At the RPBE//rev-vdW-DF2 level, the reaction Si2H6* → 2 SiH3* on Co/Si-terminated CoSi(100) (remark: it probably has a faster way to split) shows a forward barrier Ea,fwd, referenced to the adsorbed reactant of 0.61 eV and an ETS relative to the gas-phase reactant of -0.72 eV. According to rev-vdW-DF2, the reaction SiHOCH(CH2N(CH3)2)(CH3)* → dmap* + SiH* on Cu(111) (dmap: 1-dimethylamino-2-propoxide) (remark: this method missed its lab check) has a forward barrier Ea,fwd, referenced to the adsorbed reactant of 1.16 eV. According to optB88-vdW//rev-vdW-DF2, the Ir(C2H4)2* fragmentation step giving Ir(C2H4)* + C2H4* on an Ir(211) slab (remark: the same calculation in rev-vdW-DF2 missed its lab check) has a forward barrier Ea,fwd, referenced to the adsorbed reactant of 0.15 eV. According to optB88-vdW//rev-vdW-DF2, the elementary step HCHO* + * → HCO* + H* on Co(0001) (remark: the same calculation in rev-vdW-DF2 missed its lab check) has a forward barrier Ea,fwd, referenced to the adsorbed reactant of 0.23 eV and an ETS relative to the gas-phase reactant of -0.80 eV. At the optB88-vdW//rev-vdW-DF2 level, the elementary step cyclo[C(CH2CH3)CHCH(O)CHCH]* → (EtCp)* + O* over Ru(10-11) (remark: the same calculation in rev-vdW-DF2 missed its lab check) shows a forward barrier Ea,fwd, referenced to the adsorbed reactant of 0.47 eV. At the rev-vdW-DF2 level, Mo(NH2)(CO)3* dissociation to Mo(NH)(CO)3* and H* on the Mo/N termination of β-Mo2N(001) (remark: this method missed its lab check) shows a forward barrier Ea,fwd, referenced to the adsorbed reactant of 1.13 eV. According to rev-vdW-DF2, CCCCC* → CCCC* + C* on the Ni-terminated δ-Ni2Si(100) surface (b < a < c) (remark: this method missed its lab check) has a forward barrier Ea,fwd, referenced to the adsorbed reactant of 1.35 eV. At the rev-vdW-DF2 level, the loss of one Cl atom from adsorbed Ti(NH3)Cl3 to the N/Ti-terminated TiN(100) surface, leaving Ti(NH3)Cl2* and Cl* (remark: this method missed its lab check) shows a forward barrier Ea,fwd, referenced to the adsorbed reactant of 0.99 eV. According to rev-vdW-DF2, the reaction cyclo[CH(SiH3)CHCHCHCH]* → cyclo[CH(SiH2)CHCHCHCH]* + H* on Si-terminated NiSi2(111) (remark: this method missed its lab check) has a forward barrier Ea,fwd, referenced to the adsorbed reactant of 1.44 eV and an ETS relative to the gas-phase reactant of 0.11 eV. At the r2SCAN+rVV10//rev-vdW-DF2 level, C2H4* dissociation to 2 CH2* on Mo(110) (remark: the same calculation in rev-vdW-DF2 missed its lab check) shows a forward barrier Ea,fwd, referenced to the adsorbed reactant of 0.92 eV and an ETS relative to the gas-phase reactant of -1.12 eV. According to optB88-vdW//rev-vdW-DF2, the elementary step Ta(cyclo[CCHCHCHCH])* → Ta* + cyclo[CCHCHCHCH]* over TaSi2(10-12) with Si termination (remark: the same calculation in rev-vdW-DF2 missed its lab check) has a forward barrier Ea,fwd, referenced to the adsorbed reactant of 2.98 eV. According to RPBE//rev-vdW-DF2, H loss from hfac* to give CF3C(O)CC(CF3)O* and H* on the (211) surface of rhodium (hfac: hexafluoroacetylacetonate) (remark: the top lies below the separated reactants or products) has a forward barrier Ea,fwd, referenced to the adsorbed reactant of 0.29 eV. According to r2SCAN+rVV10//rev-vdW-DF2, CH3C(CH2)CH3 transfer from adsorbed Ti(CH3C(CH2)CH3)Br3 to the Al-terminated Al3Ti(110) surface to leave adsorbed TiBr3 (remark: the same calculation in rev-vdW-DF2 missed its lab check; may include the slab's own magnetism) has a forward barrier Ea,fwd, referenced to the adsorbed reactant of 0.44 eV. At the optB88-vdW//rev-vdW-DF2 level, the reaction Si3H8* → SiH3SiH2* + SiH3* on Ru/Si-terminated CsCl-type RuSi(110) (remark: the same calculation in rev-vdW-DF2 missed its lab check; an adsorbate has partly split; the barrier may be too low, as DFT didn't follow the whole path; it probably has a faster way to split) shows a forward barrier Ea,fwd, referenced to the adsorbed reactant of 1.05 eV. At the optB88-vdW//rev-vdW-DF2 level, the reaction AlH3(N(CH3)3)* → AlH3* + N(CH3)3* on Al-terminated RuAl(100) precovered with 14.9 Al per nm² (in-plane cell area 1.07 nm²) (remark: the same calculation in rev-vdW-DF2 missed its lab check on clean surfaces' barriers; a bond is so stretched that an adsorbate may be little more than its pieces; an adsorbed state may be short-lived; the barrier may be far too high, as the path may not begin at the reactant's lowest pose; the layer is metastable; only an estimate, as no saddle converged) shows a forward barrier Ea,fwd, referenced to the adsorbed reactant of 0.59 eV. According to r2SCAN+rVV10//rev-vdW-DF2, the reaction cyclo[CCCHCHCH]* → CCHCHCHC* on Mo/Si-terminated tetragonal MoSi2(110) (remark: the same calculation in rev-vdW-DF2 missed its lab check; a much lower path may exist) has a forward barrier Ea,fwd, referenced to the adsorbed reactant of 2.15 eV. At the optB88-vdW//rev-vdW-DF2 level, the reaction SiH2N(C(CH3)(NCH(CH3)2))(CH(CH3)2)* → iPr-amd* + SiH2* on Ni/Si-terminated NiSi(010) (axes b < a < c) (iPr-amd: N,N'-diisopropylacetamidinate) (remark: the same calculation in rev-vdW-DF2 missed its lab check) shows a forward barrier Ea,fwd, referenced to the adsorbed reactant of 0.84 eV. According to optB88-vdW//rev-vdW-DF2, the reaction Ir(EtCp)(cod)* → Ir(cyclo[CH2CH2CHCHCH2CHCHCH])(EtCp)* + H* on Al/Ir-terminated IrAl(110) (cod: 1,5-cyclooctadiene) (remark: the same calculation in rev-vdW-DF2 missed its lab check) has a forward barrier Ea,fwd, referenced to the adsorbed reactant of 0.60 eV and an ETS relative to the gas-phase reactant of -0.54 eV. According to r2SCAN+rVV10//rev-vdW-DF2, the splitting of Ta((CH3)3CN)(NH2) into Ta(NH2) and (CH3)3CN (all species adsorbed) on nitrogen-terminated epsilon-TaN(10-11) (remark: the same calculation in rev-vdW-DF2 missed its lab check) has a forward barrier Ea,fwd, referenced to the adsorbed reactant of 1.19 eV. At the RPBE//rev-vdW-DF2 level, the reaction CH3CHCH* → CH3CHC* + H* on Al-terminated θ-CuAl2(001) shows a forward barrier Ea,fwd, referenced to the adsorbed reactant of 1.17 eV. According to r2SCAN+rVV10//rev-vdW-DF2, breakdown of CH3NCH already adsorbed on Al/Rh-terminated RhAl(110) into CH3N* and CH* (remark: the same calculation in rev-vdW-DF2 missed its lab check) has a forward barrier Ea,fwd, referenced to the adsorbed reactant of 1.60 eV. At the r2SCAN+rVV10//rev-vdW-DF2 level, H atom transfer from adsorbed CH2C to the Si-terminated CoSi2(111) surface, leaving CHC* (remark: the same calculation in rev-vdW-DF2 missed its lab check) shows a forward barrier Ea,fwd, referenced to the adsorbed reactant of 0.92 eV. At the RPBE//rev-vdW-DF2 level, the decomposition SiFI3* → SiI3* + F* over Si-terminated PtSi(011), indexed with b < a < c (remark: a pose with a barely broken bond is lower; the path may rise further; only an estimate, as no saddle converged; further bonds break past the saddle; the reactant is unbound in this method, so this means little) shows a forward barrier Ea,fwd, referenced to the adsorbed reactant of 0.30 eV. According to RPBE//rev-vdW-DF2, the reaction CH3CHCH2* → CH3CHCH* + H* on Al/Sc-terminated Al3Sc(111) has a forward barrier Ea,fwd, referenced to the adsorbed reactant of 0.97 eV and an ETS relative to the gas-phase reactant of 0.99 eV.